DFT results

crystal, symmetry, system, functional, remark, result
Heusler LiAg2In, -, -, r2SCAN + spin-orbit coupling, not checked against measurements, "ρ₀ × λ, isotropic constant electron mean free path 9.56 ×10⁻¹⁶ Ω m²"
CsCl-type ScCu, -, -, PBEsol, not checked against measurements, "ρ₀ × λ, isotropic constant electron mean free path 9.51 ×10⁻¹⁶ Ω m²"
LuB2C2, #127, r2SCAN-relaxed structure, r2SCAN, -, "ρλ along the a axis at constant λ 15.7 ×10⁻¹⁶ Ω m²; product of bulk resistivity and electron mean free path for current along c, with constant mean free path 14.3 ×10⁻¹⁶ Ω m²; resistivity-mean free path product ρλ in the constant-λ approximation (from the orientationally averaged conductivity) 15.2 ×10⁻¹⁶ Ω m²"
Ca3Al2Si2, #71, "structure optimized with r2SCAN, axes chosen so that c > b > a", PBEsol, -, "ρλ along the a axis at constant λ 22.1 ×10⁻¹⁶ Ω m²; ρ₀λ product along b (constant mean free path approximation) 31.2 ×10⁻¹⁶ Ω m²; product of bulk resistivity and electron mean free path for current along c, with constant mean free path 244 ×10⁻¹⁶ Ω m²; resistivity-mean free path product ρλ in the constant-λ approximation (from the orientationally averaged conductivity) 36.9 ×10⁻¹⁶ Ω m²"
ε-ZrH2, I4/mmm, r2SCAN structure, LAK, -, "ρλ along the a axis at constant λ 19.6 ×10⁻¹⁶ Ω m²; product of bulk resistivity and electron mean free path for current along c, with constant mean free path 18.3 ×10⁻¹⁶ Ω m²; resistivity-mean free path product ρλ in the constant-λ approximation (from the orientationally averaged conductivity) 19.1 ×10⁻¹⁶ Ω m²"
Y3In5, #63, "DFT-r2SCAN optimised structure, b0 < a0 < c0", LAK, -, "ρλ along the a axis at constant λ 21.5 ×10⁻¹⁶ Ω m²; ρ₀λ product along b (constant mean free path approximation) 30.1 ×10⁻¹⁶ Ω m²; product of bulk resistivity and electron mean free path for current along c, with constant mean free path 20.9 ×10⁻¹⁶ Ω m²; resistivity-mean free path product ρλ in the constant-λ approximation (from the orientationally averaged conductivity) 23.5 ×10⁻¹⁶ Ω m²"
ScPtGa, Pnma, "r2SCAN structure, axes b < a < c", r2SCAN, -, "ρλ along the a axis at constant λ 9.64 ×10⁻¹⁶ Ω m²; ρ₀λ product along b (constant mean free path approximation) 13.5 ×10⁻¹⁶ Ω m²; product of bulk resistivity and electron mean free path for current along c, with constant mean free path 22.9 ×10⁻¹⁶ Ω m²; resistivity-mean free path product ρλ in the constant-λ approximation (from the orientationally averaged conductivity) 13.5 ×10⁻¹⁶ Ω m²"
CrB-type yttrium monosilicide, -, "after r2SCAN structural relaxation, unit cell with c < a < b", r2SCAN + spin-orbit coupling, -, "ρλ along the a axis at constant λ 58.7 ×10⁻¹⁶ Ω m²; ρ₀λ product along b (constant mean free path approximation) 33.4 ×10⁻¹⁶ Ω m²; product of bulk resistivity and electron mean free path for current along c, with constant mean free path 8.21 ×10⁻¹⁶ Ω m²; resistivity-mean free path product ρλ in the constant-λ approximation (from the orientationally averaged conductivity) 17.8 ×10⁻¹⁶ Ω m²"
D0a NbNi3, -, "r²SCAN geometry, a < c < b setting", PBEsol, -, "ρλ along the a axis at constant λ 11.6 ×10⁻¹⁶ Ω m²; ρ₀λ product along b (constant mean free path approximation) 10.4 ×10⁻¹⁶ Ω m²; product of bulk resistivity and electron mean free path for current along c, with constant mean free path 22.0 ×10⁻¹⁶ Ω m²; resistivity-mean free path product ρλ in the constant-λ approximation (from the orientationally averaged conductivity) 13.2 ×10⁻¹⁶ Ω m²"
CaGaGe, #194, r2SCAN-relaxed structure, LAK, -, "ρλ along the a axis at constant λ 71.7 ×10⁻¹⁶ Ω m²; product of bulk resistivity and electron mean free path for current along c, with constant mean free path 29.8 ×10⁻¹⁶ Ω m²; resistivity-mean free path product ρλ in the constant-λ approximation (from the orientationally averaged conductivity) 48.8 ×10⁻¹⁶ Ω m²"
lanthanum hexaboride, #221, r2SCAN-relaxed structure, LAK, -, "ρ₀ × λ, isotropic constant electron mean free path 16.3 ×10⁻¹⁶ Ω m²"
Lu5Tl3, #193, r2SCAN-relaxed structure, LAK, -, "ρλ along the a axis at constant λ 28.5 ×10⁻¹⁶ Ω m²; product of bulk resistivity and electron mean free path for current along c, with constant mean free path 29.9 ×10⁻¹⁶ Ω m²; resistivity-mean free path product ρλ in the constant-λ approximation (from the orientationally averaged conductivity) 28.9 ×10⁻¹⁶ Ω m²"
La4C5Cl2, C2/m, "r2SCAN structure, axes b < c < a", r2SCAN, -, resistivity-mean free path product ρλ in the constant-λ approximation (from the orientationally averaged conductivity) 28.9 ×10⁻¹⁶ Ω m²
CsCl-type ZrRu, -, r2SCAN-relaxed structure, LAK, -, "ρ₀ × λ, isotropic constant electron mean free path 17.9 ×10⁻¹⁶ Ω m²"
Mg3In, P63/mmc, r2SCAN structure, HSE06, -, "ρλ along the a axis at constant λ 10.8 ×10⁻¹⁶ Ω m²; product of bulk resistivity and electron mean free path for current along c, with constant mean free path 9.77 ×10⁻¹⁶ Ω m²; resistivity-mean free path product ρλ in the constant-λ approximation (from the orientationally averaged conductivity) 10.4 ×10⁻¹⁶ Ω m²"
TiCuSi, #62, "DFT-r2SCAN optimised structure, b0 < a0 < c0", PBEsol, -, "ρλ along the a axis at constant λ 12.4 ×10⁻¹⁶ Ω m²; ρ₀λ product along b (constant mean free path approximation) 24.8 ×10⁻¹⁶ Ω m²; product of bulk resistivity and electron mean free path for current along c, with constant mean free path 23.7 ×10⁻¹⁶ Ω m²; resistivity-mean free path product ρλ in the constant-λ approximation (from the orientationally averaged conductivity) 18.4 ×10⁻¹⁶ Ω m²"